{"compound": "PtIrNi2Si4", "space_group": "Pm", "method": "PET-OMat-S (machine-learned potential)", "ΔHf [eV/atom]": -0.59}
{"compound": "rhombohedral ordered InP0.5Sb0.5", "space_group": "R3m", "method": "r²SCAN", "remark": "doubtful: it includes the strain energy of another functional's geometry", "ΔHf [eV/atom]": -0.25}
{"compound": "MgZn3S4", "space_group": "P3m1", "method": "GGA-PBEsol", "ΔHf [eV/atom]": -0.96}
{"compound": "orthorhombic SnZnCdO4", "space_group": "Imma", "method": "r²SCAN", "remark": "doubtful: it includes the strain energy of another functional's geometry", "ΔHf [eV/atom]": -1.51}
{"compound": "hexagonal Al9NiCa", "space_group": "P6_3/mmc", "method": "GGA-PBE", "ΔHf [eV/atom]": -0.24}
{"compound": "orthorhombic NiRuFe2B2", "space_group": "Fmm2", "method": "PET-OMat-S (machine-learned potential)", "ΔHf [eV/atom]": -0.16}
{"compound": "hexagonal Rh3LaSi2", "space_group": "P6/mmm", "method": "r²SCAN", "ΔHf [eV/atom]": -1.08}
{"compound": "hexagonal NaK5Se3", "space_group": "P-62m", "method": "DFT-LDA", "remark": "doubtful: it includes the strain energy of another functional's geometry", "ΔHf [eV/atom]": -0.94}
{"compound": "tetragonal Be4CdSe5", "space_group": "I-4m2", "method": "GGA-PBE", "ΔHf [eV/atom]": -0.71}
{"compound": "hexagonal SrLi4", "space_group": "P6_3/mmc", "method": "WC", "remark": "doubtful: it includes the strain energy of another functional's geometry", "ΔHf [eV/atom]": -0.03}
{"compound": "tetragonal SnAl2BaO6", "space_group": "P4/mmm", "method": "GGA-PBE", "ΔHf [eV/atom]": -2.15}
{"compound": "orthorhombic BiCuOCl2", "space_group": "Cmcm", "method": "rev-vdW-DF2", "ΔHf [eV/atom]": -0.89}
{"compound": "monoclinic ordered Ge0.5Sn0.5O2", "space_group": "C2", "method": "optB88-vdW", "ΔHf [eV/atom]": -1.53}
{"compound": "GdPm4Al15", "space_group": "R-3m", "method": "PBE+U", "ΔHf [eV/atom]": -0.41}
{"compound": "tetragonal LiBr2F", "space_group": "P4/mmm", "method": "WC", "ΔHf [eV/atom]": -1.26}
{"compound": "SnGe2Sb2Se6", "space_group": "R3m", "method": "MACE-MPA-0 (machine-learned potential)", "remark": "doubtful: it includes the strain energy of another functional's geometry", "ΔHf [eV/atom]": -0.24}